First-principles data

When manganese substituting for nickel (site 3 of 3) in WNi7 [#187] (1 out of 21) is calculated with r2SCAN meta-GGA, the unit cell dimension a is 5.022 Å, the cell parameter along the c axis is 4.100 Å and the mean dopant-site bond length (CN = 12) is 2.529 Å.
When the (001) surface of Rh2Zn [I4/mmm] (10.9 Å film) is calculated with DFT (PBEsol), the specific surface energy is 2.94 J m⁻².
We ran HSE06 hybrid DFT on a neutral vacancy on the sulfur sublattice (6-fold site) in SrCuBiS3 [#63] (36-atom supercell, referenced to the pure elements) (remark: doubtful: it includes the strain energy of another functional's geometry) and found that its formation energy E_f is 2.68 eV.
We ran rVV10 on the (11-20) facet of Rb2K2BeAs2 [#166] (14.2 Å slab) and found that its ionisation energy is 2.82 eV.
We ran rVV10 on C3NH5Br [#2] (remark: doubtful) and found that its electron effective mass m* is 2.39 m0.
We ran HSE06 hybrid DFT on zinc substituting for silver (site 1 of 2) in Ba2Ag [#157] (1 out of 9) and found that its density of states within about 0.4 eV of the Fermi energy is 1.002 states/eV per atom.
When the (11-20) facet of Zr2Zn2GaAl [#187] (8.5 Å slab) is calculated with HSE06 hybrid DFT, the computed VBM–CBM gap is 0.00 eV.
We ran r2SCAN meta-GGA on Hf4NbW3C6 [#1] and found that its heat of formation is -0.72 eV/atom.
When the (001) facet of BaAsF [#63] (10.8 Å slab) is calculated with vdW-DF, the computed VBM–CBM gap is 0.00 eV.
When the (100) facet of SrCo2Sb2 [#139] (8.6 Å slab) is calculated with HSE06 hybrid DFT (remark: doubtful: it includes the strain energy of another functional's geometry), the specific surface energy is 0.34 J m⁻².
We ran DFT-LDA on the (010) facet of V2CuGa [#11] (4.7 Å slab) (remark: doubtful: it includes the strain energy of another functional's geometry) and found that its specific surface energy is 2.27 J m⁻².
We ran EAM (force field) on Ti6Co5Cu [#71] and found that its bulk modulus is 126 GPa.
When neutral titanium on the germanium site in Ti2VGe2 [#127] (30-atom simulation cell) is calculated with DFT-LDA, the density of states within about 0.4 eV of the Fermi energy is 0.779 states/eV per atom.
When tin substituting for silicon in BeHfSi [#194] (1 out of 24) is calculated with SOGGA, the substitution energy is 1.93 eV.
We ran HSE06+D3(BJ) on sodium substituting for tantalum (site 2 of 2) in 4Hb-TaSe2 (25% Na doping) and found that its density of states within about 0.4 eV of the Fermi energy is 0.452 states/eV per atom.
We ran MACE-MPA-0 (machine-learned potential) on Sn2TiSe6 [#162] (remark: doubtful: it includes the strain energy of another functional's geometry) and found that its heat of formation is -0.55 eV/atom.